| formula | symmetry | system | method | VBM depth below vacuum [eV] |
|---|---|---|---|---|
| Y2NiF8(110) surface | C2/m | thickness t = 5.5 Å | HSE03 | 7.72 |
| Ca2MnI6 | - | Br substituting for I in a sheet, 1 in 24 | GGA-PBEsol | 5.88 |
| SnGeSiO6 | P312 | (11-20) surface, 9.6 Å film | DFT-LDA | 8.07 |
| Sn4GeTe5(11-20) surface | R-3m | thickness t = 8.8 Å | HISS | 4.71 |
| SnGeBi4Te8 | - | sheet | HSE | 5.23 |
| LaCN2F | Cmcm | (100) surface, 5.8 Å film | DFT-LDA | 5.05 |
| HfZr2TiS8 | Pm | free-standing 2D crystal, layer number N = 1 | r²SCAN+rVV10 | 6.57 |
| In2S2Se(001) surface | C2/c | thickness t = 6.0 Å | DFT-LDA | 5.87 |